Crystal; Symmetry; Case; Theory; Remark; Result
InS; Pnnm; Hg-on-In substitution (HgIn), 1 in every 16 substituted; r²SCAN+rVV10; -; substitution energy 1.83 eV
TiGaAl; I41/amd; neutral Ti-on-Ga antisite, 24-atom cell; DFT (r2SCAN); -; "average nearest-neighbor outward relaxation at the defect site 0.001 angstrom; largest atomic shift in the host crystal 0.094 angstrom"
MnPt3Cu; Cmcm; -; hybrid DFT (HSE06); not the ground state; computed band-gap energy 0.00 eV
Pt2Te3; C2/m; Ag-on-Pt substitution (AgPt) (next to 6 Te), 1 in every 12 substituted; DFT (r2SCAN); -; substitution energy 1.80 eV
Sn2SSe3; P-1; isolated sheet, 1-layer slab; rev-vdW-DF2; -; formation energy from the elements -0.30 eV atom⁻¹
Hf5Nb3CN7; Pm; neutral Nb vacancy (VNb) (site 2 of 3), 32 atoms/cell; DFT (PBEsol); -; density of states N(E) averaged over approximately EF ± 0.4 eV 0.285 states/eV per atom
Pb4AsI5; C2/m; (010) surface, 8.9 Å film; PET-MAD-S 1.6+D3(BJ) (machine-learned potential); -; γ_surf 0.31 J/m²
CdGePAs; Cc; (010) surface, 8.2 Å film; PBEsol+D3(BJ); doubtful: it includes the strain energy of another functional's geometry; γ_surf 0.93 J/m²